Calculations on NbBiBa₂O₆ (space group P4/mmm, No. 123) (at 8 GPa) with LDA yield a DOS near EF (about ±0.2 eV) of 0.152 states/eV per atom. With RPBE, we obtain for Ni₄MnCo₂Fe (space group P4̄m2, No. 115) a DOS near EF (about ±0.2 eV) of 0.872 states/eV per atom, a spin polarization P close to the Fermi level of -49.28 % and a highest spin magnetic moment among all atomic sites of 3.318 μ_B.